Simulation summary

[r2SCAN+rVV10] monoclinic lithium tantalum niobium oxide (Li2Ta5NbO16) in Pc: alloy formation enthalpy from the P21/c parent compounds LiNb3O8 and LiTa3O8 = -1.022 meV/atom